r²SCAN+rVV10 on r²SCAN geometries run on extra Mg atom in PSG with P:Si = 1:8, Fermi level at the middle of the band gap (remark: not checked against measurements; the glass is a bond-switching model; no lower charge was tried) finished: thermodynamically stable charge state = 0.00 e
r²SCAN ΔSCF on r²SCAN+rVV10 geometries run on hydroxylated (0001) slab of hexagonal La2O3 (OH coverage: 10.0 nm⁻²), surface O atom (bonded to 2 H and 2 La; donating an H bond to O, donating an H bond to S; 0.1 Å above the adsorbate-free surface's top heavy atom) beside reacted EtSH (split into C2H5S (on La) and H (on O)), surface coverage 0.83 nm⁻² (remark: its lab check passed, but had no case like this; one of several forms of this termination; the surface is metastable, as it has a lower form; the substrate's O line converged slowly; other products may be lower) finished: initial-state term of ΔEB(O 1s) relative to the substrate line = 2.23 eV
LAK on r²SCAN geometries run on a-InGaO (In:Ga = 1:1), Ga atom (with a share of the trapped electrons; neighbours O at 1.86, 1.90, 2.01 and 2.18 Å; nearest metal In at 2.65 Å; 1.58 Å from the defect) at an O vacancy (charge 0; the missing O was bonded to 1 In and 3 Ga; nearest metals In at 1.5 Å, Ga at 1.6 Å, Ga at 2.7 Å, Ga at 2.7 Å and Ga at 3.1 Å) (remark: such values missed their lab check; a learned potential made the glass; includes a lasting rearrangement of the glass; the sign means little, as η is near 1) finished: ⁷¹Ga NMR quadrupolar coupling parameter C_Q = 18.4 MHz, η (EFG) = 0.83
optB88-vdW//rev-vdW-DF2 run on reaction Al(Me-amd)Cl* → AlCl* + Me-amd* on Al-terminated θ-CuAl2(001), Me-amd: N,N'-dimethylacetamidinate (remark: the same calculation in rev-vdW-DF2 missed its lab check; the saddle has no imaginary mode on a rigid slab) finished: transition-state energy relative to the adsorbed reactant = 0.58 eV
HSE06-D3(BJ)//r²SCAN+rVV10 run on a-Al2O3 (7.2 OH/nm²), MoO2Cl2 adsorbed on a full inhibitor layer of methanethiol (bound by MeSH + OH* → CH3S* + H2O; 4.5 per nm²), lateral cell area: 1.11 nm² (remark: not checked against measurements; includes a rearrangement of the surface; one patch of a glass that a learned potential made; the slab has a lower form) finished: molecular adsorption energy (negative if bound) = -1.40 eV
DFT-LDA run on La–Y co-doped polar o-phase Hf0.5Zr0.5O2 (Pca2_1) with La on 3.12% and Y on 3.12% of cation sites, compensated by vacancies on 1.56% of O sites, zero external stress, random alloy modelled by one Hf15Zr15LaYO63 SQS finished: mean static relative permittivity at constant strain = 23.2, static dielectric constant along the long a axis at fixed strain = 20.5, b-axis static k value at fixed strain = 24.6, static dielectric constant along the polar c axis at fixed strain = 24.5
optB88-vdW//rev-vdW-DF2 run on reaction Al(N(CH3)2)(acac)* → Al(acac)* + N(CH3)2* on Al-terminated RuAl(100), acac: acetylacetonate (remark: the same calculation in rev-vdW-DF2 missed its lab check) finished: transition-state energy relative to the adsorbed reactant = 1.17 eV
GGA-PBEsol run on anatase-phase TiO2 in which 2 Sc and 1 W replace Ti atoms in a cell of 16 formula units, most stable of the configurations tested, unstressed, C2 space group, axes in the ideal anatase setting with a ≤ b (remark: not checked against measurements; functionals give different space groups) finished: a-axis length = 3.797 Å, unit cell parameter b = 3.797 Å, lattice parameter c = 9.672 Å, volume per formula unit = 34.87 Å^3
ωB97M-V//r²SCAN+rVV10 run on H-terminated Si(100)-(2×1) with one H per dimer atom, reaction Si-H* + SiPh(OMe)3 → Si-SiPh(OMe)2* + MeOH (ligand exchange on a hydrogen-ended surface), 1.18 nm² slab cell (remark: not checked against measurements) finished: Ea from the adsorbed state = 2.01 eV, ΔE‡ measured from the infinitely separated reactants = 1.37 eV, reverse barrier from the adsorbed products = 1.20 eV, Ea,overall incl. desorption (largest energy increase from any state to a later one) = 2.01 eV
rev-vdW-DF2 run on the reaction SiH3* → SiH2* + H* on Si-terminated PtSi(011) (axes b < a < c) (remark: this method missed its lab check; the saddle has no imaginary mode on a rigid slab) finished: transition-state energy relative to the adsorbed reactant = 0.72 eV
PW6B95-D3(BJ)//ωB97X-D3(BJ) run on homogeneous gas-phase silylation step TiF4 + SiH2Cl2 → Ti(SiHCl2)F3 + HF (remark: not checked against measurements) finished: enthalpy barrier at 298 K with respect to the free reactants on the singlet potential energy surface = 210.4 kJ mol⁻¹
r²SCAN ΔSCF on r²SCAN+rVV10 geometries run on bare (0001) face of beta-Si3N4, C atom (in C9H24HfN3; bonded to 3 H, N and Hf) of the adsorbed product of the step Hf(NEtMe)4 → Hf(NEtMe)3* + NEtMe*, surface coverage 0.67 nm⁻² (remark: not checked against measurements; the surface is metastable, as it has a lower form; the product may have lower forms) finished: change in C 1s binding energy from its value for C bonded to 3 H and one N in tetrakis(ethylmethylamido)hafnium(IV) vapour = 1.95 eV, initial-state C 1s CLS (ref. C bound to 3 H and N in TEMAH gas) = 3.28 eV, screening contribution to the C 1s binding energy shift with respect to C bound to 3 H and N in gaseous TEMAH = -1.33 eV
r²SCAN+rVV10 run on WN/o-HfO2/WN stack in short circuit ((001)-oriented Pca2_1 film, W-terminated (0001) electrodes), single-domain film of 8 cation layers, sharp interfaces, WN (NiAs structure) strained to the film lattice, P relative to cubic fluorite (remark: not checked against measurements) finished: mean bulk cation–anion polar displacement along the out-of-plane direction = 0.29 Å
RPBE//rev-vdW-DF2 run on CH2C(CH2)N adsorbed on Ni/Si-terminated NiSi(111) precovered with 13.0 Si per nm², 1.16 nm² cell (remark: the same calculation in rev-vdW-DF2 missed its lab check on clean surfaces; the surface itself rearranges) finished: ΔE_ads relative to the clean surface (positive = weaker adsorption) = 0.27 eV
r²SCAN with a full core hole run on amorphous InGaZnO4, O atom (neighbours Ga at 1.98 Å (which has 5 O), In at 2.08 Å (4 O), In at 2.16 Å (6 O), In at 2.32 Å (7 O); 4.0 Å from the defect) at an O vacancy (charge +2; the missing O was bonded to 1 In, 2 Ga and 1 Zn; nearest metals Ga at 2.2 Å, Ga at 2.2 Å, In at 2.3 Å, Zn at 2.7 Å and In at 3.3 Å) (remark: such values missed their lab check; a learned potential made the glass) finished: oxygen K-edge absorption threshold shift ΔE relative to the same atom in the absence of the defect = 0.14 eV, O K-edge XAS centroid shift vs. the same atom in the defect-free structure = 0.10 eV
r²SCAN+rVV10 run on m-HfO2 (001) slab in vacuum (P21/c, 6 cation layers), 2 HF adsorbed on each surface per 26 Å² cell (remark: not checked against measurements; sensitive to the arrangement of H) finished: average bond length of OH bonded to 2 cations on the surface with the higher vacuum level = 2.10 Å, average Bader charge of OH bridging 2 cations on the termination with the higher vacuum level = -0.63 e
r²SCAN-D4/SMD//B3LYP-D4 with 12 explicit outer waters run on the aqueous equilibrium [Al(H2O)6]³⁺ + C3H5O3⁻ ⇌ [Al(C3H5O3)(H2O)4]²⁺ + 2 H2O, ligand, in any protonation state: L-lactate (remark: the same calculation in ωB97M-V/SMD missed its lab check; the method's mean absolute error on like measurements is 1.9 log units) finished: base-10 logarithm of the binding constant K at 25 °C = 6.0
unimolecular rate theory on ωB97M(2)//PBE0-D3(BJ) run on gaseous Rh(hfac)(CO)2, 10 Pa in 100 Pa of N2, hfac: hexafluoroacetylacetonate (remark: the same calculation in ωB97M-V missed its lab check on main-group rates) finished: log k upper limit (base 10, k in s⁻¹) for total one-step unimolecular decomposition at 100 °C = -13.1, log k upper limit (base 10, k in s⁻¹) for total one-step unimolecular decomposition at 200 °C = -6.4, log k upper limit (base 10, k in s⁻¹) for total one-step unimolecular decomposition at 300 °C = -2.1, log k upper limit (base 10, k in s⁻¹) for total one-step unimolecular decomposition at 400 °C = 1.0, lower-limit temperature for total one-step unimolecular decomposition at 0.01 s⁻¹ = 300 °C
r²SCAN run on MgO (space group Fm-3m), Bi on Mg's site finished: Bader charge of the Bi atom in charge state +3 = 2.59 e, Bader charge of the Bi atom in charge state +2 = 2.13 e, Bader charge of the Bi atom in charge state +1 = 1.82 e, Bader charge of the Bi atom in charge state 0 = 1.21 e
rev-vdW-DF2 run on H2 adsorbed on Ru(0001) with an I precoverage of 5.9 nm⁻², simulation cell of 1.02 nm² in the surface plane finished: shortest H-Ru distance (adsorbate H, surface Ru) = 1.77 Å, intra-adsorbate H–H bond length = 0.89 Å
CCSD(T)//ωB97X-D3(BJ) run on gas-phase negative ion formation via e⁻ + TaS2 → TaS + S⁻ (remark: not checked against measurements; a ground state's spin is unsure) finished: thermodynamic threshold energy at 0 K = 3.12 eV
HSE06 on r²SCAN geometries run on amorphous In-Ga oxide (In:Ga = 1:5), In atom (bonded to 6 O at 2.08 to 2.35 Å), defect-free, quenched sample 1 (remark: such values missed their lab check, which had only other elements; a learned potential made the glass) finished: ¹¹⁵In nuclear quadrupole coupling constant (C_Q) = 169 MHz
HSE06 on r²SCAN geometries run on amorphous 1:1:2 indium-gallium-zinc oxide, In atom (bonded to 5 O at 2.08 to 2.24 Å), pristine, quenched model 5 (remark: such values missed their lab check, which had only other elements; a learned potential made the glass) finished: ¹¹⁵In nuclear quadrupole coupling constant (C_Q) = 80 MHz
HSE06 on r²SCAN+rVV10 geometries run on rocksalt GaN co-doped with 4.17% Zn on the cation sublattice and 4.17% O on the anion sublattice, zero external stress, random alloy modelled by one Ga46Zn2N46O2 SQS (remark: not checked against measurements) finished: valence-band-edge shift from the wurtzite phase, referenced to the anions = 0.16 eV, conduction band edge position relative to the wurtzite conduction band edge, aligned at the anions = -1.00 eV
r²SCAN+rVV10 run on TiN(111) with θ(O) = 1 at the next N sites and θ(H) = 1/3 on top of the O, reaction O-H* + MoCp2H2 → O-MoH2(C5H5)* + CpH (MoCp2H2 = bis(cyclopentadienyl)dihydridomolybdenum), lateral cell area: 0.93 nm² (remark: not checked against measurements) finished: ΔE_rxn (separated reactants → separated products) = 0.54 eV
r²SCAN+rVV10 run on one Sc atom on a free-standing pristine MoTe2 monolayer with the trigonal prismatic 1H structure (remark: not checked against measurements; assumes that the spin changes freely) finished: penetration barrier through the sheet from the most stable site = 2.51 eV
rev-vdW-DF2 run on Ta(CH3)3Cl2* on Al-terminated Al3Ta(110) (remark: an adsorbed state has a lower form, perhaps behind a barrier) finished: shortest Cl-Al distance (adsorbate Cl, surface Al) = 2.65 Å, largest Ta-C bond length inside the adsorbate = 2.15 Å, largest Ta-Cl bond length inside the adsorbate = 2.42 Å
HSE06 on r²SCAN geometries run on a-GaZnO (Ga:Zn = 2:1), hydroxyl's H at interstitial H (charge -1; with two electrons trapped on metals) (remark: such values missed their lab check, which had only other elements; a learned potential made the glass; most sites include a lasting rearrangement of the glass; most sites are probably less stable than at charge +1) finished: avg. absolute ²H QCC (C_Q, 6 sites) = 0.221 MHz, min abs(C_Q) for ²H over 6 sites = 0.168 MHz, upper end of the range of ²H C_Q magnitudes at 6 sites = 0.298 MHz, variability (1 SD) in the magnitude of the ²H QCC (C_Q) across 6 sites = 0.047 MHz
r²SCAN+rVV10//rev-vdW-DF2 run on dissociation of adsorbed Hf(NH) into adsorbed HfN and H on Hf/N-terminated HfN(100) (remark: the same calculation in rev-vdW-DF2 missed its lab check; the program warned about an electronic state; the barrier may be too low, as DFT didn't follow the whole path) finished: transition-state energy relative to the adsorbed reactant = 0.88 eV
rev-vdW-DF2//r²SCAN+rVV10 run on hydroxylated monoclinic ZrO2(-111) with 4.5 bridging OH nm⁻², MoO2Cl2 adsorbed on a full inhibitor layer of bis(dimethylamino)dimethylsilane (bound by SiMe2(NMe2)2 + H* → SiC4H12N* + C2H7N; 2.3 per nm²), less one molecule per cell,, lateral cell area: 1.33 nm² (remark: not checked against measurements) finished: molecular adsorption energy (negative if bound) = -2.34 eV
CCSD(T)//ωB97X-D3(BJ) run on the gas-phase dissociative electron attachment e⁻ + CF3CH2CF3 → CF3CH2⁻ + CF3, parent molecule: 1,1,1,3,3,3-hexafluoropropane (remark: not checked against measurements) finished: thermodynamic threshold energy at 0 K = 2.80 eV
a collision-limit estimate on ωB97M(2)//PBE0-D3(BJ) run on gas-phase reaction SeMe(OEt) → SeMe + OEt (remark: not checked against measurements) finished: log10 of the upper-bound first-order rate constant (s⁻¹) in the high-pressure limit at 200 °C = -6.5, log10 of the upper-bound first-order rate constant (s⁻¹) in the high-pressure limit at 300 °C = -2.1, log10 of the upper-bound first-order rate constant (s⁻¹) in the high-pressure limit at 400 °C = 1.0